formula & system & functional & remark & adsorption energy relative to that on the clean surface (positive = destabilized) [eV] \\
\hline
O2 adsorbed on Ru(10-15) precovered with 1.2 chd per nm² & 1.69 nm² cell, chd: 1,3-cyclohexadiene & r2SCAN+rVV10//rev-vdW-DF2 & the same calculation in rev-vdW-DF2 missed its lab check on clean surfaces; an adsorbed state may be short-lived; it may split as it lands; the clean surface's cell may differ in width & 0.11 \\